DFT results

SO2 adsorbed on Si(100)-(2×1), with one OH and one H on each dimer, and every OH on the same side of the row, coverage 0.85 per nm², intact
functional: HSE06-D3//r2SCAN+rVV10
remark: not checked against measurements; at best metastable, as a reacted form is lower in r2SCAN+rVV10
adsorbate binding energy E_b (more negative = stronger binding): -0.54 eV

2-dimethylaminoethanol adsorbed on hydroxylated α-Al2O3(0001), with 15.3 bridging OH per nm², molecular adsorbate, areal density 0.73 nm⁻²
functional: ωB97M-V//r2SCAN+rVV10
remark: not checked against measurements
adsorbate binding energy E_b (more negative = stronger binding): -1.03 eV

SiO adsorbed on the Mo(110) surface precovered with 16.9 × 10^14 Si atoms/cm², lateral cell area: 1.12 nm²
functional: rev-vdW-DF2
remark: this method missed its lab check on clean surfaces
adsorption energy ΔE_ads (exothermic negative): -2.07 eV
adsorption energy difference from the bare surface (positive if weaker): 1.27 eV

HCl adsorbed on Ir(111)-(2×2)-O with 0.25 ML O in fcc hollows, molecular adsorbate, areal density 0.98 nm⁻²
functional: vdW-DF2
remark: not checked against measurements; at best metastable, as a reacted form is lower in r2SCAN+rVV10
adsorbate binding energy E_b (more negative = stronger binding): -0.30 eV